Calculated properties

At the DFT-r2SCAN level, hexagonal SrRh₃B₂ in P6/mmm, No. 191 shows a shear modulus of 107 GPa, a Young's modulus E of 272 GPa, a transverse contraction ratio of 0.27, a crystal density of 8.58 g/cm^3, a bulk modulus (K) of 197 GPa and a universal elastic anisotropy index of 0.12.
According to r²SCAN+rVV10, Ag2TeSe in P1 has an average Ag Bader charge of 0.26 e, an average Te Bader charge of -0.05 e and an average Se Bader charge of -0.47 e.